Simulation summary

TaNbO5 (Cm) was studied in r2SCAN+rVV10, where its Fröhlich electron–LO-phonon coupling constant α for the conduction band equals 1.96, its large electron polaron binding energy equals 171.2 meV, its electron large-polaron effective mass equals 1.004 m_e, its Fröhlich coupling constant for holes equals 4.10, its binding energy of the large hole polaron equals 369.9 meV and its ε<sub>static</sub> (polaron model input) equals 26.0.
Within r2SCAN, K<sub>2</sub>CuHgInS<sub>4</sub> (No. 15) is found to have a cell volume per atom of 25.6 Å³ per atom.
CsZnPH4Br4 (Pnma) was studied in r2SCAN, where its ΔH<sub>f</sub> equals -0.80 eV per atom.
Within r2SCAN, the (1 2 1) surface of TiNb<sub>2</sub>Co<sub>2</sub>NiSi<sub>3</sub> (No. 62) (no spin) is found to have a workfunction of 4.48 eV.
Within r2SCAN+rVV10, CaAg<sub>2</sub>Cd<sub>10</sub> (No. 69) is found to have a bulk modulus K of 66 GPa.
The (0 0 1) surface of CuTa<sub>2</sub>S<sub>4</sub> (No. 31) was studied in r2SCAN, where its molecular H<sub>2</sub> adsorption energy (DFT, r2SCAN) equals -0.48 eV.
Within HSE06, Zn<sub>11</sub>SnTe<sub>8</sub>Se<sub>4</sub> (No. 1) is found to have a calculated minimum direct band gap of 2.15 eV.
Mn<sub>3</sub>ZnGa<sub>4</sub> (No. 123) was studied in r2SCAN, where its cell volume per atom equals 14.3 Å³ per atom.
Within r2SCAN, the (20-21) surface of K<sub>2</sub>Ni<sub>2</sub>Si<sub>2</sub>O<sub>7</sub> (No. 162) is found to have a surface energy of 0.71 J/m2.
Within r2SCAN, the (0 1 1) surface of CaLaCuGaO<sub>5</sub> (No. 8) (remark: may be polar) is found to have a surface energy of 1.13 J/m2.
CsTh2As2P (P63mc) was studied in HSE06 with spin-orbit coupling, where its offset of the lowest direct bandgap above the fundamental bandgap (HSE06 hybrid functional with spin–orbit interaction) equals 0.13 eV and its HSE06 band gap reduction due to spin-orbit coupling equals 0.12 eV.
Within HSEsol, LiLaAg<sub>15</sub>Ga<sub>8</sub>Al<sub>7</sub>Se<sub>32</sub> (No. 1) is found to have a calculated E<sub>gap</sub> of 1.76 eV.
MnAl<sub>7</sub>F<sub>24</sub> (No. 2) was studied in r2SCAN0, where its ΔH<sub>f</sub> equals -3.85 eV per atom.
Li<sub>2</sub>Mg<sub>3</sub>ZrO<sub>6</sub> (No. 12) was studied in HSE06, where its calculated minimum direct band gap equals 6.43 eV, its calculated fundamental gap including spin–orbit effects equals 6.33 eV, its D<sub>calc</sub> equals 3.96 g/cm3 and its ΔE vs. competing phases equals 16 meV/atom.
Within the study of adsorption in BEEF-vdW (on RPBE's structures), the (0 0 1) surface of Cu<sub>11</sub>Au<sub>7</sub>Si<sub>2</sub> (No. 5) is found to have a BEEF-vdW ensemble uncertainty in the H adsorption energy of 0.11 eV, a BEEF-vdW ensemble uncertainty in the O adsorption energy of 0.33 eV and a σ<sub>BEEF</sub>-vdW(ΔE<sub>ads</sub>(H) − ΔE<sub>ads</sub>(O)) of 0.36 eV.
Within r2SCAN, Ta<sub>7</sub>Ni<sub>6</sub> (No. 166) is found to have a cell volume per atom of 14.2 Å³ per atom.
Cs<sub>2</sub>ZrTe<sub>3</sub>O<sub>12</sub> (No. 166) was studied in r2SCAN, where its ΔH<sub>f</sub> equals -1.78 eV per atom.
Within r2SCAN, the (10-14) surface of Be27PoS26 (R3m) is found to have a surface energy of 0.66 J/m2.
The (0 0 1) surface of ScTiGa<sub>4</sub> (No. 119) was studied in r2SCAN (remark: on the Sc side of (001), next to Sc), where its E<sub>a</sub>(N<sub>2</sub>(g) dissociative adsorption, r2SCAN) equals 0.03 eV.
The (0 0 1) surface of In<sub>2</sub>Te<sub>5</sub> (No. 9) was studied in r2SCAN+rVV10, where its electron affinity χ from a semilocal functional equals 3.90 eV and its ionization energy (IE) calculated with a semilocal XC functional equals 5.02 eV.
Within r2SCAN, the (2 1 1) surface of L12 HoGa<sub>3</sub> is found to have a workfunction of 3.87 eV.
Within HSE06, Sr<sub>4</sub>Bi<sub>3</sub>Mn<sub>7</sub>AlO<sub>24</sub> (No. 146) is found to have a ΔH<sub>f</sub> of -1.89 eV per atom.
The (001) surface of RhIrP (P4/nmm) was studied in r2SCAN, where its surface energy equals 2.00 J/m2.
Within r2SCAN, the (10-17) surface of Cr4ZrN5 (R-3m) is found to have a surface energy of 1.82 J/m2.
The (331) surface of ZrRuSb (F-43m) was studied in r2SCAN, where its surface energy equals 1.49 J/m2.
Within HSE06, MgCuP (F-43m) is found to have a calculated minimum direct band gap of 1.84 eV.
The (401) surface of LuHf2Pt3SnGeBi (C2221) was studied in r2SCAN, where its surface energy equals 1.61 J/m2.
Within r2SCAN, Na<sub>3</sub>CaMg<sub>5</sub>Al<sub>3</sub>P<sub>8</sub> (No. 1) is found to have a D<sub>calc</sub> of 2.23 g/cm3, a ΔE vs. competing phases of 10 meV/atom and a cohesion energy of 3.46 eV per atom.
Within r2SCAN+rVV10, the (1 0 0) surface of Pd<sub>8</sub>Cu<sub>7</sub>In<sub>3</sub> (No. 65) is found to have a surface energy of 1.73 J/m2.
Within r2SCAN, Zr4Ge4Si (Pmmn) is found to have a bulk modulus K of 128 GPa.
The (1 0 0) surface of LiBiO<sub>2</sub>(OH)<sub>2</sub> (No. 14) was studied in r2SCAN+D4 (remark: may be polar), where its surface energy equals 1.37 J/m2.
Li3CuCl4 (Pmn21) was studied in derived from HSE06, and from the study of self-trapping (r2SCAN, with the carrier's self-interaction removed), with any spin-orbit correction, where its calculated band gap (including any spin-orbit correction) minus the self-trapped hole level depth equals 3.64 eV.